{"formula": "SrCd2Sb2", "sg": "P-3m1, #164", "case": "cell and ions relaxed in r2SCAN+rVV10", "xc": "G₀W₀@r²SCAN", "calculated electronic band gap [eV]": 0.74}
{"formula": "rock-salt PbSe", "sg": "Fm-3m, #225", "case": "cell and ions relaxed in r2SCAN+rVV10", "xc": "r²SCANh", "calculated electronic band gap [eV]": 0.95, "measured": "band gap = 0.27 eV (halite)"}